crystal, symmetry, system, functional, remark, weakest principal silicon-29 hyperfine coupling [MHz], intermediate-magnitude principal value of the ²⁹Si hyperfine tensor [MHz], largest-magnitude principal component of A(²⁹Si) [MHz]
quartz (O2Si), "P3221, No. 154", "V_Si–Li_i center, charge -2, spin 1/2, about C1 symmetry, nucleus: Si with 4 O at 1.59 to 1.65 Å, 3.59 Å from the atom with the most spin", HSE, "HSE06, which gave the structure, may spread the hole too far; the isotropic part lacks core polarization", 3.74, 3.96, -6.60
diamond cubic Si, -, "Sb_Si–V_Si center, charge -2, spin 1/2, about D3d symmetry, nucleus: Si with 4 Si at 2.36 to 2.37 Å, 6.06 Å from the atom with the most spin, mean of 6 alike", HSE, probably depends on the cell's size; sensitive to the k-mesh; the isotropic part lacks core polarization, -6.81, -6.83, -9.42
4H-SiC, P63mc, "interstitial Fe, 4H polytype, charge 0, spin 1, about C3v symmetry, nucleus: Si with 4 C at 1.81 to 1.89 Å, 3.86 Å from the atom with the most spin, mean of 3 alike", HSE, the isotropic part lacks core polarization, -11.5, -11.6, -14.9
sinoite (N2OSi2), -, "Ti_Si, charge -1, spin 1/2, about C1 symmetry, nucleus: Si with 1 O at 1.63 Å and 3 N at 1.67 to 1.74 Å, 3.02 Å from the atom with the most spin", HSE, the isotropic part lacks core polarization, -12.3, -12.6, -16.0
zincblende GeSi, -, "C_i, an ordered alloy, charge -1, spin 1/2, about Cs symmetry, nucleus: Si with 4 Ge at 2.40 to 2.49 Å, 5.86 Å from the atom with the most spin", HSE, the isotropic part lacks core polarization, -71.1, -71.5, -85.3
β-N4Si3, -, "C_N–P_Si center, charge +1, spin 1/2, on the N site with 3 Si at a mean 1.73 Å, about Cs symmetry, nucleus: Si with 4 N at 1.72 to 1.78 Å, 4.28 Å from the atom with the most spin, mean of 2 alike", HSE, the isotropic part lacks core polarization, -1.35, -1.44, -2.83